{"formula": "monoclinic ZrO2", "case": "chlorine on the oxygen site paired with nitrogen on the oxygen site, charge -1, spin 1/2, on the O site with 4 Zr at a mean 2.21 Å and the O site with 3 Zr at a mean 2.09 Å, about C1 symmetry, nucleus: Zr with 7 O at 2.06 to 2.30 Å, 5.56 Å from the atom with the most spin", "xc": "DD-PBE0 on HSE06 geometries", "remark": "not checked against measurements", "e²qQ/h (⁹¹Zr) [MHz]": -25.5}